Calculated properties

Compound & Symmetry & System & Theory & Remark & Result \\
\hline
Sn3La2K2O10 & I4/mmm & - & CHGNet 0.3.0 (machine-learned potential) & without LO-TO splitting & highest-frequency Γ mode without LO–TO splitting 676 cm^-1 \\
AgH4GaO4 & P2/m & - & PBE+D3(BJ) & - & cell length a 4.524 Å; b-axis lattice constant 3.170 Å; lattice parameter c 6.389 Å; mass per unit volume 4.452 g/cc; average distance from each atom to its closest neighbor 1.220 Å; interaxial angle β in the conventional cell 91.12 ° \\
rock-salt YN & Fm-3m & +1.6% uniaxial strain along [110] & DFT-PBE & - & min. optical phonon freq. at Γ (imag. as negative) 140.4 cm^-1 \\
NaKCl2 & P-3m1 & - & DFT-PBE & - & cell volume per atom 27.5 Å³ per atom \\